Computed values

We ran r2SCAN on r2SCAN+rVV10 geometries on a vacuum-separated ZrO₂ (001) slab containing 12 cation planes and constructed from the non-centrosymmetric orthorhombic structure (space group Pca2_1) (polar c axis, OH⁻ groups added to the positive face and H⁺ ions to the negative face, 1 of each per 27 Å² surface cell) (remark: not checked against measurements; rough, as the bare film leaves this phase) and found that its ΔE per surface charge pair added by H₂O uptake, vs. the bare slab (negative if favorable) is -1.047 eV.
We ran LDA on r2SCAN+rVV10 geometries on a vacuum-separated Hf₀.₅Zr₀.₅O₂ (101) slab containing 8 cation planes and constructed from the non-centrosymmetric orthorhombic structure (space group Pca2_1) (polar axis: c, cation order: alternating Hf/Zr planes, cell: 1×2 (74 Å²), adsorbates per cell: 3 OH⁻ (positive face) and 3 H⁺ (negative face)) (remark: not checked against measurements; includes the effect of the field from its faces' net charge; the bare film is only metastable) and found that its ΔE per surface charge pair added by H₂O uptake, vs. the bare slab (negative if favorable) is -2.660 eV.
We ran one-shot HSE06 on r2SCAN+rVV10 orbitals and geometries on an isolated (10-10)-oriented La₂O₃ film with 4 cation layers, taken from the hexagonal P-3m1 structure (planes indexed in a 3.9 × 3.9 × 6.1 Å lattice, (2×1) surface mesh, loading of 2 H₂O/48 Å² on each face) (remark: the same calculation in r2SCAN+rVV10 missed its lab check; the bare film is only metastable) and found that its ΔE per adsorbed H₂O with respect to the clean film (negative when adsorption is favored) is -2.074 eV.
When a substrate-free HfO₂ film 5 cation layers thick, cut parallel to the (111) plane of the non-polar Pbcn crystal (indexed with a = 4.9 Å, b = 5.7 Å, c = 5.2 Å, 2 × (O → NH) per 48 Å² on each surface) is calculated with one-shot HSE06 on r2SCAN+rVV10 orbitals and geometries (remark: not checked against measurements; the bare film is only metastable; it may have no barrier to the lower form; only metastable), the energy of reaction of the bare film with NH₃ to release H₂O, per O replaced by NH (exothermic if negative) is 1.091 eV.
When the 6-cation-layer free-standing (0001) slab of hexagonal wurtzite ZnO (P63mc) (2×2 cell, adsorbates: NH₂⁻ (positive face) and H⁺ (negative face), coverage 3 per 36 Å² on each face) is calculated with LDA on r2SCAN+rVV10 geometries (remark: not checked against measurements; the relaxation didn't fully converge; unsure, as the film's gap is nearly or fully closed in r2SCAN+rVV10; includes the effect of the field from its faces' net charge; the bare film is only metastable), the ΔE per surface charge pair added by NH₃ uptake, vs. the bare slab (negative if favorable) is -1.125 eV.